hexagonal CrRu$_2$ (10$\bar{1}$0) in P6$_3$/mmc, 14.2 Å thick layer
functional: PET-OMat-S (machine-learned potential)
E$_{surf}$: 2.61 J/m^2

monoclinic Hf$_2$Zr$_2$Zn$_2$In$_5$ in Pm
functional: rVV10
remark: doubtful: it includes the strain energy of another functional's geometry
enthalpy of formation: -0.18 eV atom⁻¹

tetragonal YRhAl$_5$ in P4/mmm, neutral interstitial He atom (He$_{i}$), 56-atom host supercell
functional: r2SCAN+rVV10+SOC
remark: doubtful
N(E) within ~0.4 eV of E$_F$: 0.226 states/eV per atom

tetragonal ThCuPO (100) in P4/nmm, 11.6 Å thick layer
functional: r2SCAN
N(E) within ~0.2 eV of E$_F$: 0.051 states/eV per atom

ullmannite (nickel antimony sulfide), (001) surface, 8.8 Å thick layer
functional: r2SCAN
average nearest-neighbor distance: 2.360 Å
film thickness (nucleus to nucleus): 7.527 Å
shortest interatomic distance: 2.251 Å

MnP-type tungsten phosphide (110) in Pnma, 4.2 Å thick layer
functional: PET-OMat-S (machine-learned potential)
E$_{surf}$: 1.93 J/m^2

orthorhombic NbPt (100) in Pmma, 11.5 Å thick layer
functional: GAM
remark: doubtful: it includes the strain energy of another functional's geometry
E$_{surf}$: 2.27 J/m^2

MgSnN2 in I-42d
functional: r2SCAN
volume: 13.9 Å³/atom

monoclinic Ru$_3$Al$_2$Ge in P2/m
functional: WC
N(E) within ~0.4 eV of E$_F$: 0.581 states/eV per atom

tetragonal TiHg$_2$Cd in P4/mmm
functional: r2SCAN
N(E) within ~0.4 eV of E$_F$: 0.576 states/eV per atom
spin polarization near the Fermi level: -6.77 %
max. atomic spin moment m$_s$: 1.379 μ_B

rhombohedral Ta$_3$WC$_3$ (11$\bar{2}$0) in R3m, 7.7 Å thick layer
functional: r2SCAN
N(E) within ~0.2 eV of E$_F$: 0.506 states/eV per atom

TiO in P-62m
functional: BEEF-vdW
N(E) within ~0.4 eV of E$_F$: 0.266 states/eV per atom